Computed values

Ca1 Nb1 O4 (P-1); HSE (remark: without LO-TO splitting); highest optical phonon frequency at Γ 1048 cm^-1
monoclinic ZnWO4, gap: HSE06, wavelength: 589, thickness: 500; r2SCAN with independent particles and HSE06's gap, at long wavelengths; n(0) (IPA) 2.21; long-wavelength birefringence in the independent-particle approximation 0.137 [measured: refractive index = 2.2]
C1 Mo2 Si2 Y2 (C2/m); r2SCAN, for the best-conducting or the mean polarisation (remark: above a zero of ε1 at 0.36 eV that is too damped to count); energy ħω_pl of the lowest plasma resonance (highest-conductivity or mean polarisation) 17.68 eV
Sc2SbTe (P63/mmc); Eliashberg theory (on r2SCAN's linear response, with PBEsol's spin-orbit correction); superconducting thermodynamic critical field B_c at T = 0 K 0 mT
chalcopyrite CuAlS2, temperature: 900, carriers: electrons, doping: 19; r2SCAN's bands with HSE06's correction to the gap (with spin-orbit coupling); computed E_g (with SOC) 3.16 eV [measured: CuAlS2 (chalcopyrite, I-42d): band gap = 3.5 eV (298 K)]
Hf3 O8 Si1 (I-42m); HSE; computed band gap 6.33 eV
Ca2 Ga1 N1 (041) (Cmcm); r²SCAN; vacuum work function 2.86 eV
ScRe2 (Fd-3m); Ziman's formula (on r2SCAN's electron-phonon coupling, with PBEsol's spin-orbit correction); temperature coefficient of the phonon-limited resistivity at 300 K (r2SCAN, with any spin-orbit correction) 0.361 % per K
scheelite HfGeO4; r2SCAN with the gap of HSE06, with independent particles; maximum principal index of refraction at λ = 450 nm 2.06
Ca4 S3 (R-3m); r2SCAN+rVV10; computed band gap 0.00 eV
CaCr4C4 (I4/m); r²SCAN; mean atomic volume 10.8 Å3/atom
B2 Ga1 O6 Sc1 (R-3); HSE; lattice contribution to the thermal conductivity at 300 K, maximum over all directions (Boltzmann transport, HSE06) 14.53 W/(m K)